First-principles data

[LAK on r2SCAN geometries] a-InGaZnO4 at a low density of 4.75 g/cm³, O atom (bonded to 1 In, 1 Ga and 1 Zn; 2.74 Å from the defect) at interstitial H (charge +1; as a hydroxyl; nearest metals In at 2.5 Å, In at 2.6 Å, In at 2.7 Å, Zn at 2.9 Å and Ga at 3.2 Å) (remark: such values missed their lab check; a learned potential made the glass): electric quadrupole coupling constant C_Q of the O-17 nucleus = 4.99 MHz